Calculations on monoclinic Al1 Cu2 Ir1 (No. 10) with HSE06 hybrid DFT yield a density of states within about 0.2 eV of the Fermi level of 0.270 states/eV per atom and a mean Fermi velocity of 7.966 10⁵ m/s. With HSE06 hybrid DFT, we obtain for tetragonal Be1 Hg2 Mg1 Te4 (No. 82) a theoretical smallest direct gap of 1.616 eV. Calculations on monoclinic Pt3 S8 Sn1 (No. 12) with optB88-vdW yield a formation energy of -0.56 eV per atom. Calculations on tetragonal Er1 Mg8 Sr3 (No. 115) with PET-OMat-S (machine-learned potential) yield a shear modulus (Hill average) of 16.92 GPa, a Young's modulus (Hill average) of 42.78 GPa, a highest zone-centre vibration of the computed cell of 275.0 cm⁻¹, an energy of mixing from Mg2Sr and Mg2Er in the Fd-3m structure of 21.06 meV/atom, a Poisson's ratio (Hill average) of 0.264 and a longitudinal speed of sound in a polycrystal of 4.253 km/s.